Simulation summary

We ran HSE06 on As substituting for P (5-fold site) in MoP2 (space group Cmc21) (12.5% As) and found that its DOS near E_F (about ±0.4 eV) is 0.123 states/eV per atom.
We ran PBEsol on P substituting for S in Pb2CdS2Se (space group I4/mmm) (5.56% P) and found that its DOS near E_F (about ±0.4 eV) is 0.204 states/eV per atom.
We ran r²SCAN+D3(BJ) on a Se atom occupying a Ru lattice site in RuO2 (space group Pa-3, cubic) (doped with 6.25% selenium) and found that its DOS near E_F (about ±0.4 eV) is 0.489 states/eV per atom.
When neutral antisite Fe on the Co sublattice in Fe3Co4Pt (space group I4/mmm, tetragonal) (32-atom supercell) is calculated with PBEsol, the DOS near E_F (about ±0.4 eV) is 0.854 states/eV per atom, the DOS spin polarization near E_F is -45.63 %, the net μ_spin per cell is 62.02 Bohr magnetons and the maximum spin magnetic moment on a single atom is 2.859 Bohr magnetons.
We ran HSE06 on an O atom occupying a N lattice site (site 1 of 2) in Hf4SiN3 (space group P63/mmc, hexagonal) (site fraction 1/18) (remark: doubtful: the k-mesh, or the interpolation on it, may be too coarse) and found that its DOS near E_F (about ±0.4 eV) is 0.314 states/eV per atom.
When a Pb atom occupying a Sn lattice site in L12 Pt3Sn (site fraction 1/8) is calculated with r²SCAN+rVV10, the DOS near E_F (about ±0.4 eV) is 0.317 states/eV per atom.
When CuSnBiTe3 (space group P21/m) is calculated with vdW-DF2, the DOS near E_F (about ±0.4 eV) is 0.252 states/eV per atom.
When Au4Ag2Li3 (space group C2/m, monoclinic) is calculated with r2SCAN, the DOS near E_F (about ±0.4 eV) is 0.237 states/eV per atom.
When neutral antisite Al on the La sublattice in LaMnAl3 (space group Pm-3m, cubic) (40-atom supercell) is calculated with N12, the DOS near E_F (about ±0.4 eV) is 0.427 states/eV per atom.
We ran r2SCAN on Cd4LaLi (space group Pmma) and found that its DOS near E_F (about ±0.4 eV) is 0.514 states/eV per atom.
We ran rVV10 on the neutral Li interstitial in Pb5SnS5Te (space group P3m1, trigonal) (36-atom supercell) and found that its DOS near E_F (about ±0.4 eV) is 0.203 states/eV per atom.
When neutral antisite Hf on the Sc sublattice in Sc2HfZn6 (space group P6/mmm, hexagonal) (27-atom supercell) is calculated with r2SCAN, the DOS near E_F (about ±0.4 eV) is 0.608 states/eV per atom.
When Sn substituting for Si in MgLaPdSi2 (space group I-4m2) (1 in 10) is calculated with PBEsol, the DOS near E_F (about ±0.4 eV) is 0.265 states/eV per atom.
We ran r²SCAN+D3(BJ)-ATM on a Cd atom occupying a Nb lattice site in Cr3Si-type Nb3Si (site fraction 1/24) and found that its DOS near E_F (about ±0.4 eV) is 0.801 states/eV per atom.
We ran r²SCAN+D3(BJ) on an Au atom occupying a Pd lattice site in PdNb2S4Se2 (space group C2/m, monoclinic) (site fraction 1/5) and found that its DOS near E_F (about ±0.4 eV) is 0.181 states/eV per atom.
When Ag substituting for Au in AuZnGe (space group F-43m) (1 in 8) is calculated with PBEsol, the DOS near E_F (about ±0.4 eV) is 0.280 states/eV per atom.
When the neutral N interstitial in Mg3Y3IrPt2 (space group P31m, trigonal) (27-atom supercell) is calculated with HSE06, the DOS near E_F (about ±0.4 eV) is 0.460 states/eV per atom.
We ran rMS-RPBEl on Sc2Se (space group I4/mmm) and found that its DOS near E_F (about ±0.4 eV) is 0.762 states/eV per atom.
We ran PBEsol on Fe9ReGe8 (space group Cm, monoclinic) (dopant pair: middle) and found that its DOS near E_F (about ±0.4 eV) is 0.831 states/eV per atom, its DOS spin polarization near E_F is -43.48 %, its net μ_spin per cell is 21.74 Bohr magnetons, its maximum spin magnetic moment on a single atom is 1.537 Bohr magnetons and its pair interaction energy (negative = attractive) is -0.380 eV.
We ran HSE06 on a Ti atom occupying a Hf lattice site in Heusler HfNi2Sn (site fraction 1/8) and found that its DOS near E_F (about ±0.4 eV) is 0.320 states/eV per atom.
We ran PBEsol on Mn2RhAuSb2 (space group P-4m2, tetragonal) (remark: doubtful) and found that its DOS near E_F (about ±0.4 eV) is 0.304 states/eV per atom.
We ran SG4 on Sb substituting for Bi in Ga3Bi (space group P4mm) (1 in 8) and found that its DOS near E_F (about ±0.4 eV) is 0.468 states/eV per atom.
When Ga substituting for Ge in Zr3CuAl3Ge2 (space group P-62m) (1 in 6) is calculated with LDA, the DOS near E_F (about ±0.4 eV) is 0.399 states/eV per atom.
We ran optB86b-vdW on Ta3NbV2C6 (space group P4mm, tetragonal) and found that its DOS near E_F (about ±0.4 eV) is 0.465 states/eV per atom.
We ran r2SCAN on a Zr atom occupying a Ti lattice site in TiWNiCu (space group P4mm, tetragonal) (doped with 12.5% zirconium) and found that its DOS near E_F (about ±0.4 eV) is 0.762 states/eV per atom, its DOS spin polarization near E_F is 8.43 %, its net μ_spin per cell is 5.302 Bohr magnetons and its maximum spin magnetic moment on a single atom is 0.593 Bohr magnetons.
When Cd substituting for Pd (7-fold site) in Sr3PtPd8 (space group C2/m) (1 in 24) is calculated with r²SCAN+SOC, the DOS near E_F (about ±0.4 eV) is 0.571 states/eV per atom.
We ran r²SCAN+SOC on In substituting for Sn (site 1 of 3) in Ir5Sn7 (space group I4mm) (1 in 21) and found that its DOS near E_F (about ±0.4 eV) is 0.370 states/eV per atom.
When InGe (space group P4/mmm, tetragonal) is calculated with rSCAN, the DOS near E_F (about ±0.4 eV) is 0.456 states/eV per atom.
When Ta2V2C3 (space group P-1) is calculated with r²SCAN+SOC, the DOS near E_F (about ±0.4 eV) is 0.471 states/eV per atom.
When Cs2K2NiO4 (space group Cm) is calculated with optPBE-vdW, the DOS near E_F (about ±0.4 eV) is 0.649 states/eV per atom, the DOS spin polarization near E_F is -78.07 % and the maximum spin magnetic moment on a single atom is 0.835 Bohr magnetons.
When an Ir atom occupying a Rh lattice site (4-fold site) in MnRh5Se8 (space group I-4m2, tetragonal) (site fraction 1/10) is calculated with r2SCAN (remark: doubtful), the DOS near E_F (about ±0.4 eV) is 0.379 states/eV per atom, the DOS spin polarization near E_F is 6.58 %, the net μ_spin per cell is 4.045 Bohr magnetons and the maximum spin magnetic moment on a single atom is 4.075 Bohr magnetons.
We ran HISS on a neutral Au-on-Zn antisite (site 1 of 3) in Ba2Au3Zn4Ge (space group P-4m2) (30-atom cell) and found that its DOS near E_F (about ±0.4 eV) is 0.344 states/eV per atom.